1. VSi2 (P6222), C40 structure, in tension along [10-10], other stresses relaxed: DFT (r2SCAN) V-Si bond length (most elongated bond of this type) under a tensile strain of 12.5% 3.065 Å, V-Si bond length (most elongated bond of this type) under a tensile strain of 15% 3.165 Å, V-Si bond length (most elongated bond of this type) under a tensile strain of 17.5% 3.268 Å, V-Si bond length (most elongated bond of this type) under a tensile strain of 20% 3.391 Å